First-principles data

Crystal  Space group  Method  Result
Ga3AlO6  P-1  Boltzmann equation in r²SCAN  share of the lattice thermal conductivity that is tunnelling between modes at 300 K by the Boltzmann equation in r2SCAN 3.00 %; ratio of the best direction's lattice thermal conductivity to the worst's at 300 K by the Boltzmann equation in r2SCAN 1.32; lattice thermal conductivity in its worst direction at 300 K by the Boltzmann equation in r2SCAN 13.27 W/(m K); mean width of the phonons, as a share of their frequency, at 300 K by the Boltzmann equation in r2SCAN 1.10 %; mean lattice thermal conductivity at 300 K by the Boltzmann equation in r2SCAN 15.75 W/(m K); mean lattice thermal conductivity in r2SCAN at 300 K in grains of 20 nm 4.45 W/(m K)
AlInO3  P63/mmc, hexagonal  a thermal average over PBEsol's bands (fitted to HSE06's)  electrons' conductivity mass on HSE06's bands 0.306 mₑ; holes' conductivity mass on HSE06's bands 1.871 mₑ
Nb3Ba5O13  P63/m, hexagonal  HSE06, on the structure from r²SCAN  electronic permittivity 3.09
TiLi11As5  Cm, monoclinic  DFT-HSE06  computed least direct gap 1.40 eV; computed band gap with spin-orbit coupling 1.07 eV
Sc2InSe  P63/mmc  DFT-r2SCAN  magnetic moment 0.0 μB per atom
Ag3Pt  Pm-3m, cubic  anisotropic Eliashberg theory in PBEsol, with spin-orbit coupling  superconducting temperature by anisotropic Eliashberg theory, with spin-orbit coupling 0.0 K
In5Ba  P6/mmm, hexagonal  DFT-PBEsol  logarithmic mean energy of the phonons that couple 6.1 meV; London penetration depth without defects 52 nm; coherence length without defects 140 nm; spread of the superconducting gap over the Fermi surface 25 %; product of λ and the phonons' mean square energy 58 meV²
GaCdAsS  R3m, rhombohedral  DFT-HSE06  formation energy -0.6 eV per atom